Simulation summary

rhombohedral Hf10 N12 Sc1 (space group R3m) | r2SCAN meta-GGA | calculated density: 12.25 g cm⁻³ | energy relative to competing phases: 74 meV per atom | E_coh: 7.31 eV/atom | N(E_F): 0.11 per eV per atom
half-Heusler ThNiSn | r2SCAN+rVV10 | calculated density: 9.74 g cm⁻³ | energy relative to competing phases: -93 meV per atom | E_coh: 5.67 eV/atom
tetragonal As2 Ba2 Cd1 (space group I4/mmm) | r2SCAN meta-GGA | calculated density: 4.65 g cm⁻³ | energy relative to competing phases: 118 meV per atom | E_coh: 3.22 eV/atom
cubic yttrium platinum antimonide (space group F4̄3m) | r2SCAN meta-GGA | calculated density: 9.44 g cm⁻³ | energy relative to competing phases: -173 meV per atom | E_coh: 5.47 eV/atom
rhombohedral H2 La2 Na1 S2 (space group R3̄m) | r2SCAN meta-GGA | calculated density: 4.13 g cm⁻³ | E_coh: 4.30 eV/atom | N(E_F): 0.333 per eV per atom
ScNb9 (space group P4/mmm) | GGA-PBE | calculated density: 7.83 g cm⁻³ | energy relative to competing phases: 54 meV per atom | E_coh: 6.65 eV/atom | N(E_F): 1.47 per eV per atom
ScB6S4 (space group R-3) | r2SCAN meta-GGA | calculated density: 2.82 g cm⁻³ | E_coh: 5.47 eV/atom
tetragonal Cu1 In2 Li1 Se4 (space group I4̄) | r2SCAN+rVV10 | calculated density: 5.13 g cm⁻³ | energy relative to competing phases: 5 meV per atom | E_coh: 3.51 eV/atom
rock-salt barium selenide | r2SCAN meta-GGA | calculated density: 4.89 g cm⁻³ | energy relative to competing phases: -338 meV per atom | E_coh: 4.67 eV/atom [experiment: density = 5.02 g/cm³ (B1), cohesive energy = 4.15 eV per atom (heats of formation)]
cubic O6 Ra1 Sn2 Sr1 (space group Fm3̄m) | r2SCAN meta-GGA | calculated density: 7.66 g cm⁻³ | energy relative to competing phases: 30 meV per atom | E_coh: 5.08 eV/atom
hexagonal Ni2 Sb2 Te1 (space group P6₃mc) | r2SCAN meta-GGA | calculated density: 7.91 g cm⁻³ | energy relative to competing phases: 48 meV per atom | E_coh: 3.51 eV/atom | N(E_F): 0.61 per eV per atom
hexagonal Cu1 Ho1 Si1 (space group P6₃/mmc) | r2SCAN meta-GGA | calculated density: 7.80 g cm⁻³ | energy relative to competing phases: -63 meV per atom | N(E_F): 0.36 per eV per atom
cubic Ce1 Th3 (space group Pm3̄m) | GGA-PBE | calculated density: 11.19 g cm⁻³ | energy relative to competing phases: 4 meV per atom | E_coh: 5.81 eV/atom | N(E_F): 1.69 per eV per atom
tetragonal Bi1 O2 Y2 (space group I4/mmm) | r2SCAN meta-GGA | calculated density: 6.89 g cm⁻³ | energy relative to competing phases: -62 meV per atom | E_coh: 6.18 eV/atom | N(E_F): 0.12 per eV per atom
orthorhombic Au2 Ga2 In1 Sn1 (space group Fmm2) | r2SCAN+rVV10 | calculated density: 10.58 g cm⁻³ | energy relative to competing phases: 164 meV per atom | E_coh: 3.35 eV/atom | N(E_F): 0.30 per eV per atom
orthorhombic Co3 Ni2 P3 Ru1 (space group Amm2) | DFT-LDA | calculated density: 8.47 g cm⁻³ | N(E_F): 0.97 per eV per atom
BaHgO2 (space group R-3m) | r2SCAN meta-GGA | calculated density: 6.45 g cm⁻³ | energy relative to competing phases: -171 meV per atom | E_coh: 3.82 eV/atom
cubic Ca6 N1 O1 Sn2 (space group Fm3̄m) | r2SCAN meta-GGA | calculated density: 3.70 g cm⁻³ | energy relative to competing phases: -16 meV per atom | E_coh: 4.06 eV/atom | N(E_F): 0.47 per eV per atom
tetragonal K1 Li1 Te1 (space group P4/nmm) | r2SCAN+rVV10 | calculated density: 3.25 g cm⁻³ | energy relative to competing phases: -68 meV per atom | E_coh: 2.94 eV/atom
orthorhombic Ir1 Pt1 Sr1 Y2 (space group Pmmn) | r2SCAN+rVV10 | calculated density: 7.88 g cm⁻³ | energy relative to competing phases: 66 meV per atom | E_coh: 5.68 eV/atom | N(E_F): 0.53 per eV per atom
hexagonal B2 Os3 Y1 (space group P6/mmm) | GGA-PBE | calculated density: 13.97 g cm⁻³ | energy relative to competing phases: 60 meV per atom | E_coh: 7.31 eV/atom | N(E_F): 0.48 per eV per atom
hexagonal ordered Cs₀.₅Li₁.₅Pt₃ (space group P6̄2m) | r2SCAN meta-GGA | calculated density: 11.20 g cm⁻³ | energy relative to competing phases: 3 meV per atom | N(E_F): 0.29 per eV per atom
tetragonal Co2 K1 Na1 O4 (space group I4̄) | r2SCAN+U | calculated density: 3.65 g cm⁻³ | energy relative to competing phases: 90 meV per atom
Tl2Zn3Se2S2 (space group P-4m2) | r2SCAN+rVV10 | calculated density: 6.55 g cm⁻³ | energy relative to competing phases: 42 meV per atom | E_coh: 3.08 eV/atom